DFT results

- Ir(111), with a quarter layer of O in fcc hollows (2×2), C atom (bonded to H and 2 C, and to Ir of the surface) of intact adsorbed (1,3-cyclohexadiene)(methylcyclopentadienyl)iridium, coverage 0.98 per nm²: PBEsol ΔSCF on r2SCAN+rVV10 geometries (remark: not checked against measurements; partly dissociated, with a bond stretched by over 18%; a bond of the surface opens) core-level C 1s binding-energy shift (relative to C bonded to H, 2 C and Ir in gaseous Ir(MeCp)(chd), 1.42, 1.43 and 2.27 Å from its heavy neighbours, after adding the adsorbate-free surface's work function) -0.93 eV